DFT results

HgZnSe2 in Cm, at 300 K / r2SCAN+rVV10 / κph ∥ a: 0.72 W/(m·K) / lattice thermal conductivity along the b axis: 1.2 W/(m·K) / lattice part of the thermal conductivity along c: 0.69 W/(m·K)
cubic perovskite TlCoF₃ / r2SCAN+U / phonon band centre: 193 1/cm / equivalent Debye temperature for the first phonon frequency moment: 371 K / largest gap in the phonon spectrum: 0 1/cm / vibrational energy at 0 K: 36.0 meV/atom / specific isochoric heat capacity cv at T = 298 K: 0.356 J/g·K
TaIrSi in F-43m, at 300 K / r2SCAN / frequency at 50% cumulative lattice thermal conductivity for 100 nm grains: 97 1/cm / frequency at 90% cumulative lattice thermal conductivity for 100 nm grains: 168 1/cm
trigonal KLiSO₄ in P31c, no. 159 / r2SCAN / maximum longitudinal piezoelectric modulus e: 0.21 C/m2 / hydrostatic charge coefficient dh (absolute value): 0.9 pC/N / square of the maximum thickness-mode electromechanical coupling factor: 1.1 % / maximum thickness-shear electromechanical coupling coefficient k²: 2.6 % / highest e31,f under substrate clamping: 0.18 C/m2 / maximum harvesting FOM (e31,f)²/(ε_0ε_r): 0.69 GPa